Relaxed structures from a DFT study of these cases:
- Ag on W's site in WN (Pm-3m)
- Ag on N's site in WN (Pm-3m)
- interstitial Ag in WN (Pm-3m)
- an added Ag atom in WN (Pm-3m)
- dissolved Ag in WN (Pm-3m)
- Ag migration by the interstitial mechanism in WN (Pm-3m)

They can include metastable forms and reference structures, such as a clean host or a free molecule. Learned potentials proposed many of the starting structures, and made any amorphous part.

The perfect supercell (48 N and 48 W atoms), relaxed in r2SCAN:
96
Lattice="8.202 0 8.202 0 8.202 8.202 -8.202 0 8.202" pbc="T T T"
W -2.025 0 2.05
N -0.004 0 2.05
W 2.017 0 2.05
N -2.054 0 4.101
N 2.047 0 4.101
N -0.004 2.05 4.101
W 2.046 2.05 4.101
W -6.126 0 6.151
N -4.105 0 6.151
W -2.084 0 6.151
N -0.004 0 6.151
W 2.076 0 6.151
N 4.097 0 6.151
W 6.118 0 6.151
W -0.004 2.021 6.151
W -2.025 4.101 6.151
N -0.004 4.101 6.151
W 2.017 4.101 6.151
N -6.155 0 8.201
N -2.054 0 8.201
N 2.047 0 8.201
N 6.147 0 8.201
N -4.105 2.05 8.201
W -2.054 2.05 8.201
N -0.004 2.05 8.201
W 2.047 2.05 8.202
N 4.097 2.05 8.201
W 6.147 2.05 8.201
N -2.054 4.101 8.201
N 2.046 4.101 8.201
N -0.004 6.151 8.201
W 2.046 6.151 8.201
N -4.105 0 10.252
W -2.025 0 10.252
N -0.004 0 10.252
W 2.017 0 10.252
N 4.097 0 10.252
W -4.105 2.021 10.252
W 4.097 2.021 10.252
W -0.004 2.08 10.252
W -6.126 4.101 10.252
N -4.105 4.101 10.252
W -2.084 4.101 10.252
N -0.004 4.101 10.252
W 2.076 4.101 10.252
N 4.097 4.101 10.252
W 6.118 4.101 10.252
W -0.004 6.122 10.252
N -2.054 0 12.303
N 2.047 0 12.303
N -4.105 2.05 12.302
W -2.054 2.05 12.302
N -0.004 2.05 12.303
W 2.046 2.05 12.303
N 4.097 2.05 12.302
W 6.148 2.05 12.302
N -6.155 4.101 12.302
N -2.054 4.101 12.302
N 2.047 4.101 12.302
N 6.148 4.101 12.302
N -4.105 6.151 12.302
W -2.054 6.151 12.302
N -0.004 6.151 12.302
W 2.047 6.151 12.303
N 4.097 6.151 12.303
W 6.147 6.151 12.302
N -0.004 0 14.353
W -0.004 2.021 14.353
W -4.105 2.08 14.353
W 4.097 2.08 14.353
N -4.105 4.101 14.353
W -2.025 4.101 14.353
N -0.004 4.101 14.353
W 2.017 4.101 14.353
N 4.097 4.101 14.353
W -4.105 6.122 14.353
W 4.097 6.122 14.353
W -0.004 6.181 14.353
N -0.004 2.05 16.403
W 2.047 2.05 16.403
N -2.054 4.101 16.403
N 2.046 4.101 16.403
N -4.105 6.151 16.403
W -2.054 6.151 16.404
N -0.004 6.151 16.403
W 2.047 6.151 16.403
N 4.097 6.151 16.403
W 6.148 6.151 16.403
W -0.004 2.08 18.454
N -0.004 4.101 18.454
W -0.004 6.122 18.454
W -4.105 6.181 18.454
W 4.097 6.181 18.454
N -0.004 6.151 20.504
W 2.047 6.151 20.504
W -0.004 6.181 22.555
